HSE06 run on monoclinic Cs4HBr2Cl (P2/m) finished: computed band gap Eg = 4.35 eV
r2SCAN run on orthorhombic AgGa4 (Cmcm) finished: computed band gap Eg = 0.00 eV